low-density non-crystalline InGaZnO₄ (mass density 5.53 g/cm³), O atom (neighbours Zn at 1.93 Å (which has 4 O), Zn at 1.97 Å (4 O), Zn at 2.00 Å (4 O), Zn at 2.01 Å (5 O); 3.9 Å from the defect) at an O vacancy holding one H (charge -1; as H on metal; the missing O was bonded to 1 In, 2 Ga and 1 Zn; nearest metals Ga at 1.8 Å, In at 2.5 Å, Ga at 2.5 Å, Zn at 2.7 Å and Zn at 2.9 Å) by r2SCAN (remark: not checked against measurements; a learned potential made the glass; it may ionize in a larger cell; metals trap two of the electrons, and in HSE06 such forms are almost never as stable as charge +1; includes a lasting rearrangement of the glass; without the cell's charged background, about 0.2 eV higher per unit of positive charge; with the core hole its sign may differ) => O 1s binding energy shift in the initial-state approximation, relative to the O mean in the pristine film -0.42 eV, defect-induced initial-state shift in the O 1s binding energy of the same atom -0.81 eV